Simulation summary

Compound, Case, Functional, Result, measured
Si, -, PET-MAD-S 1.6 (machine-learned potential), H_V (empirical estimate) 8.457 GPa; isotropic aggregate V_P 8.355 km/s; transverse elastic wave velocity in the polycrystal 4.923 km/s; Debye temperature derived from elastic moduli 596.5 K, "Knoop hardness 1150 kgf/mm² (cubic, 298 K), longitudinal speed of sound 8.98 km/s (cubic, 0 K), transverse speed of sound 5.34 km/s, Debye temperature 640 K (bulk value)"
VOBr, "2D sheet, fixed TiOBr cell", WC, magnetic moment per atom 0.67 μ_B/atom, -